DFT results

r2SCAN meta-GGA run on beta-silicon nitride, P_Si-Hf_Si associate (remark: some electrons of Hf_Si–P_Si(-5) may be the host's own; Hf_Si–P_Si(-5) may not be converged) finished: (3−/5−) transition level above the valence band = 4.64 eV
HSE06 hybrid DFT run on orthorhombic CsYCdSe₃ (space group Cmcm), Zr_Y finished: (+/0) donor level above the valence band = 1.99 eV, (+/0) donor level below the conduction band = 1.14 eV, (0/−) acceptor level above the valence band = 3.01 eV, (0/−) acceptor level below the conduction band = 0.13 eV
r2SCAN+rVV10 run on Na3YBr6 (space group P21/c), (10-1) surface, ending in Br over Br, Br and Na, from the bulk band edges finished: ionization energy = 7.59 eV
r2SCAN with HSE06 band edges run on orthorhombic Dy₂OS₂ (space group Pnma), Hᵢ, in the growth regime where the defect forms most readily finished: midgap formation energy = 1.38 eV
r2SCAN with HSE06 band edges run on Cu2MgSiSeS3 (space group Cm), N on Se's site (remark: further charges may be stable) finished: (0/−) acceptor level above the valence band = 0.61 eV, (0/−) acceptor level below the conduction band = 2.07 eV
PBE0 run on monoclinic zirconia (space group P2₁/c), Ti_Zr-Si_Zr associate finished: binding energy of the complex for (Si_Zr-Ti_Zr)⁺ from Si_Zr⁺ + Ti_Zr⁰ (isolated defects minus complex) = 0.35 eV, binding energy of the complex for (Si_Zr-Ti_Zr)⁰ from Si_Zr⁰ + Ti_Zr⁰ (isolated defects minus complex) = 0.30 eV, binding energy of the complex for (Si_Zr-Ti_Zr)⁻ from Si_Zr⁰ + Ti_Zr⁻ (isolated defects minus complex) = 0.38 eV
r2SCAN+rVV10 run on monoclinic BiSb₃S₆ (space group P2₁/m), (001) slab, S termination above S and Sb, from the bulk band edges finished: ionization energy = 6.09 eV
r2SCAN+rVV10 with HSE06 band edges run on C7H6Cl2N4 (space group P21/c), N vacancy, site 4e at 0.23 0.74 0.64, in equilibrium with the phases into which the crystal would decompose finished: charge-state +1 formation energy (EF at the VB maximum) = 0.21 eV, charge-state 0 formation energy (EF at the VB maximum) = 0.60 eV, charge-state -1 formation energy (EF at the VB maximum) = 3.69 eV
HSE06 hybrid DFT run on Cu₀.₆₂₅Ag₀.₃₇₅AlSe₂ (space group I-42d), disordered solid solution finished: calculated band-gap energy (incl. SOC) = 2.19 eV, calculated band gap bowing parameter = 0.34 eV
r2SCAN meta-GGA run on Y2Co3Ni (space group R-3m), (10-11) surface, ending in half a plane of Co over Y finished: change in distance of the outermost Co atoms from the slab midplane on relaxation = -0.33 Å
r2SCAN+rVV10 run on monoclinic SrTe₂F₁₀ (space group C2/c), electron trapped by its own lattice distortion finished: trapping energy = 2.18 eV, energy level below the conduction band minimum = 4.89 eV, structural distortion energy ΔE_dist = 2.71 eV, barrier height for site-to-site hopping = 1.06 eV
r2SCAN with HSE06 band edges run on HfTiO4 (space group P2/c), N on O's site, site 4g at 0.25 0.44 0.99 (remark: further charges may be stable) finished: (3+/−) transition level above the valence band = 1.85 eV, (3+/−) transition level below the conduction band = 2.98 eV